First-principles data

crystal & functional & result \\
\hline
Tl primary knock-on atom in AlAs & PBEsol with the dimer method & activation energy for return 0.0702 eV \\
Hg knocked out of InP at −2.5% strain & PBEsol with the dimer method & activation energy for return 0.358 eV \\
atom of germanium dislodged from its site in a SiC lattice held at −2.5% strain & PBEsol with the dimer method & activation energy for return 0.795 eV \\
Tl primary knock-on atom in InSb & PBEsol with the dimer method & activation energy for return 0.695 eV \\
atom of thallium dislodged from its site in an InAs lattice held at −2% strain & PBEsol with the dimer method & activation energy for return 0.457 eV \\
atom of cadmium dislodged from its site in an InAs lattice held at −2.5% strain & VASP (LDA) & activation energy for return 0.487 eV; relaxation volume Ω_rel of the pair -21.7 Å³ \\
In primary knock-on atom in InP & VASP (LDA) & activation energy for return 0.534 eV; relaxation volume Ω_rel of the pair -8.39 Å³ \\
Al primary knock-on atom in Si & PBEsol with the dimer method & activation energy for return 0.830 eV \\